First-principles data

Task: estimate the r²SCAN with spin–orbit coupling result for the strontium gallium sulfide Sr2Ga2S5 (space group Pbca, no. 61).
Answer: r²SCAN energy gap with spin-orbit interaction 3.15 eV

Task: estimate the r²SCAN with spin–orbit coupling result for the calcium niobium oxide CaNb2O4 (space group Pbcm, no. 57).
Answer: r²SCAN energy gap with spin-orbit interaction 1.52 eV

Q: What does r²SCAN with spin–orbit coupling give for FrAuPo (space group Pmma, no. 51)?
A: The r²SCAN energy gap with spin-orbit interaction is 1.03 eV.

Task: estimate the r²SCAN with spin–orbit coupling result for RbMg4Bi2Sb (space group P4/mmm).
Answer: r²SCAN energy gap with spin-orbit interaction 0.68 eV